First-principles data

Task: estimate the PBEsol result for Co6BSiGe (space group No. 174).
Answer: formation energy from the elements -0.3 eV/atom

Q: What does SevenNet-l3i5 (machine-learned potential) give for Nb2MoCo (space group No. 225)?
A: The formation energy from the elements is -0.1 eV/atom.

Q: What does HSE06 give for K2LiScCl6 (space group No. 87)?
A: The formation energy from the elements is -2.2 eV/atom.

Task: estimate the rVV10 result for Ba2As3P3 (space group No. 8) (remark: doubtful: it includes the strain energy of another functional's geometry).
Answer: formation energy from the elements -0.6 eV/atom

Q: What does SOGGA give for La4Te2SeS (space group No. 10)?
A: The formation energy from the elements is -1.8 eV/atom.

Task: estimate the r²SCAN result for La3ZnCd2Ga9 (space group F222).
Answer: formation energy from the elements -0.5 eV/atom

Task: estimate the MS-B86bl result for NbCrTe5 (space group P21/m) (remark: doubtful: it includes the strain energy of another functional's geometry).
Answer: formation energy from the elements -0.3 eV/atom

Task: estimate the r²SCAN result for Hf3ZrIr4Ni4 (space group No. 8).
Answer: formation energy from the elements -0.7 eV/atom